Calculated properties

r2SCAN+rVV10 shifted to the HSE06 gap predicts that Br5I2Pb2Rb3 in I4/mmm, No. 139 has a computed absorption onset relative to the band gap of 0.01 eV, a direct absorption onset at α = 10 μm⁻¹ of 3.16 eV, an absorption coefficient at 589 nm from direct transitions of 0.00 per μm and a photovoltaic efficiency limit of a 0.5 μm film from direct optical transitions of 12.1 %. r2SCAN+U shifted to the HSE06 gap gives O6SbScV in C2/c, No. 15 a computed absorption onset relative to the band gap of 0.08 eV, a direct absorption onset at α = 10 μm⁻¹ of 2.90 eV, an absorption coefficient at 589 nm from direct transitions of 0.00 per μm and a photovoltaic efficiency limit of a 0.5 μm film from direct optical transitions of 6.4 %. r2SCAN shifted to the HSE06 gap predicts that Ca2O5Se2Ti2 in C2/m, No. 12 has a computed absorption onset relative to the band gap of 1.34 eV, a direct absorption onset at α = 10 μm⁻¹ of 3.72 eV, an absorption coefficient at 589 nm from direct transitions of 0.73 per μm and a photovoltaic efficiency limit of a 0.5 μm film from direct optical transitions of 6.1 %. r2SCAN+rVV10 shifted to the HSE06 gap predicts that At2CLu2 in P-3m1, No. 164 has a computed absorption onset relative to the band gap of 1.14 eV, a direct absorption onset at α = 10 μm⁻¹ of 1.77 eV, an absorption coefficient at 589 nm from direct transitions of 21 per μm and a photovoltaic efficiency limit of a 0.5 μm film from direct optical transitions of 6.0 %. r2SCAN shifted to the HSE06 gap + spin-orbit coupling predicts that Ca4BiSbS in Cmcm has a computed absorption onset relative to the band gap of 0.34 eV, a direct absorption onset at α = 10 μm⁻¹ of 1.86 eV, an absorption coefficient at 589 nm from direct transitions of 16 per μm and a photovoltaic efficiency limit of a 0.5 μm film from direct optical transitions of 24.2 %. r2SCAN shifted to the HSE06 gap predicts that BaCu2O3 in Cmmm has a computed absorption onset relative to the band gap of 0.54 eV, a direct absorption onset at α = 10 μm⁻¹ of 3.45 eV, an absorption coefficient at 589 nm from direct transitions of 0.00 per μm and a photovoltaic efficiency limit of a 0.5 μm film from direct optical transitions of 1.3 %. r2SCAN shifted to the HSE06 gap predicts that Ca5N5Ta in Pbcm, No. 57 has a computed absorption onset relative to the band gap of 0.31 eV, a direct absorption onset at α = 10 μm⁻¹ of 3.43 eV, an absorption coefficient at 589 nm from direct transitions of 0.00 per μm and a photovoltaic efficiency limit of a 0.5 μm film from direct optical transitions of 7.0 %. r2SCAN+U shifted to the HSE06 gap gives TlAg2CrF8 in P2/m a computed absorption onset relative to the band gap of 0.26 eV, a direct absorption onset at α = 10 μm⁻¹ of 3.02 eV, an absorption coefficient at 589 nm from direct transitions of 0.00 per μm and a photovoltaic efficiency limit of a 0.5 μm film from direct optical transitions of 13.6 %.